Compound  Space group  System  Functional  Result  measured
AlY3Sb4  R3m  -  r²SCAN+rVV10  density 5.46 g/cm³; energy above competing phases 150 meV/atom; cohesive energy 4.46 eV/atom; states at Fermi level 0.26 per eV per atom  -
RhBa3As3  Cmme  -  r2SCAN  density 5.28 g/cm³; energy above competing phases 181 meV/atom; cohesive energy 3.91 eV/atom; states at Fermi level 0.73 per eV per atom  -
MgMn3O4  P63mc  -  r²SCAN+U  density 4.06 g/cm³; energy above competing phases 38 meV/atom  -
VBiO4  Ama2  -  r2SCAN  density 5.04 g/cm³; energy above competing phases 155 meV/atom  VBiO4 (pucherite, Pbcn): density = 6.69 g/cm³
BiLa4SbO10  P-1  spin-unpolarized  r²SCAN+rVV10  density 6.92 g/cm³; cohesive energy 6.15 eV/atom  -
W4YB  Pmmn  -  r2SCAN  density 14.04 g/cm³; energy above competing phases 47 meV/atom; cohesive energy 7.15 eV/atom; states at Fermi level 0.42 per eV per atom  -
Cu3Mo  P-1  spin-unpolarized  r2SCAN  density 9.41 g/cm³; cohesive energy 4.27 eV/atom; states at Fermi level 0.375 per eV per atom  -
ScNiSe  P3  -  r²SCAN+rVV10  density 5.67 g/cm³; energy above competing phases 83 meV/atom; cohesive energy 5.15 eV/atom; states at Fermi level 0.58 per eV per atom  -
Ta2ReSi  P42/nbc  -  r2SCAN  density 15.25 g/cm³; energy above competing phases 189 meV/atom; cohesive energy 7.43 eV/atom; states at Fermi level 0.47 per eV per atom  -
Hf5B2  C2/m  -  r2SCAN  density 12.79 g/cm³; energy above competing phases 12 meV/atom; cohesive energy 6.76 eV/atom; states at Fermi level 0.40 per eV per atom  -
Sc2SrO2  I4/mmm  -  r2SCAN  density 3.41 g/cm³; energy above competing phases 101 meV/atom; cohesive energy 5.58 eV/atom; states at Fermi level 0.46 per eV per atom  -
WAlO4  I4_1md  -  r2SCAN  density 7.58 g/cm³; cohesive energy 6.44 eV/atom  WAlO4 (C2/m): density = 7.69 g/cm³ (single crystal)